First-principles data

[r2SCAN-D4//ωB97X-D3(BJ)] dissociative electron attachment to gas-phase Ge(OH)2 producing Ge(OH)⁻ and OH (remark: not checked against measurements): thermochemical reaction threshold ΔE(0 K) = 3.72 eV
[ωB97M-V//ωB97X-D3(BJ)] the gas-phase dissociative electron attachment e⁻ + AuI → Au + I⁻ (remark: not checked against measurements): thermochemical reaction threshold ΔE(0 K) = -0.68 eV
[r2SCAN-D4//ωB97X-D3(BJ)] gas-phase dissociative ionization e⁻ + AlMe(acac) → Al(acac) + CH3⁺ + 2 e⁻, acac: acetylacetonato (remark: not checked against measurements): thermochemical reaction threshold ΔE(0 K) = 12.19 eV
[PBE0-D3(BJ)//ωB97X-D3(BJ)] gas-phase dissociative electron attachment e⁻ + Mo(NtBu)Me → MoMe⁻ + NtBu (remark: not checked against measurements): thermochemical reaction threshold ΔE(0 K) = 3.66 eV
[r2SCAN-D4//ωB97X-D3(BJ)] gas-phase dissociative electron attachment e⁻ + InMe(NEt2) → InMe⁻ + NEt2 (remark: not checked against measurements): thermochemical reaction threshold ΔE(0 K) = 0.75 eV
[r2SCAN-D4//ωB97X-D3(BJ)] reaction TiCl4(NH3)(g) + e⁻ → TiCl4⁻(g) + NH3⁺(g) + e⁻ (remark: not checked against measurements): thermochemical reaction threshold ΔE(0 K) = 8.14 eV
[ωB97M-V//ωB97X-D3(BJ)] electron-induced loss of a singly charged oxygen cation from gas-phase WOS2 leaving neutral WS2 and 2 free electrons (remark: not checked against measurements; a ground state's spin is unsure): thermochemical reaction threshold ΔE(0 K) = 20.15 eV
[CCSD(T)//ωB97X-D3(BJ)] gas-phase EI fragmentation pathway Mg(SiH3)2 + e⁻ → [Mg(SiH3)]⁺ + SiH3 + 2e⁻ (remark: not checked against measurements): thermochemical reaction threshold ΔE(0 K) = 8.99 eV
[r2SCAN-D4//ωB97X-D3(BJ)] formation of rearranged O2CH⁺ from Ni(O2CH) by electron impact in the gas phase (other products: Ni + 2e⁻) (remark: not checked against measurements; an electronic state is unsure): thermochemical reaction threshold ΔE(0 K) = 11.62 eV
[ωB97M-V//ωB97X-D3(BJ)] gas-phase dissociative electron attachment e⁻ + SiF3(OSiMe3) → SiF2(OSiMe3) + F⁻ (remark: not checked against measurements): thermochemical reaction threshold ΔE(0 K) = 3.75 eV
[ωB97M-V//ωB97X-D3(BJ)] gas-phase Cl⁺ formation via e⁻ + GaCl → Ga + Cl⁺ + 2e⁻ (remark: not checked against measurements): thermochemical reaction threshold ΔE(0 K) = 17.74 eV
[B2GP-PLYP-D3(BJ)//ωB97X-D3(BJ)] gas-phase dissociative electron attachment e⁻ + GaMe(vinyl) → Ga(vinyl)⁻ + CH3 (remark: not checked against measurements): thermochemical reaction threshold ΔE(0 K) = 1.34 eV
[CCSD(T)//ωB97X-D3(BJ)] DEA reaction of an isolated Cu(PF3) molecule yielding Cu⁻ and neutral PF3 (remark: not checked against measurements): thermochemical reaction threshold ΔE(0 K) = -0.87 eV
[r2SCAN-D4//ωB97X-D3(BJ)] gas-phase dissociative electron attachment e⁻ + GaCl2(OiPr) → GaCl(OiPr)⁻ + Cl (remark: not checked against measurements): thermochemical reaction threshold ΔE(0 K) = 1.57 eV
[r2SCAN-D4//ωB97X-D3(BJ)] the gas-phase dissociative electron attachment e⁻ + RuBr(CO)3 → Ru(CO)3⁻ + Br (remark: not checked against measurements): thermochemical reaction threshold ΔE(0 K) = 1.03 eV
[B2GP-PLYP-D3(BJ)//ωB97X-D3(BJ)] the gas-phase dissociative electron attachment e⁻ + MoO2Cl(NMe2) → MoO2Cl⁻ + NMe2 (remark: not checked against measurements; a ground state's spin is unsure): thermochemical reaction threshold ΔE(0 K) = 1.61 eV